Computed values

rhombohedral barium titanate (space group R3m), palladium on the titanium site (Pd_Ti) by r2SCAN → QTAIM charge of the Pd atom with the defect in the +1 charge state 1.56 e, QTAIM charge of the Pd atom with the defect in the 0 charge state 1.49 e, QTAIM charge of the Pd atom with the defect in the -1 charge state 1.29 e, QTAIM charge of the Pd atom with the defect in the -2 charge state 1.08 e, QTAIM charge of the Pd atom with the defect in the -3 charge state 0.78 e, QTAIM charge of the Pd atom with the defect in the -4 charge state 0.54 e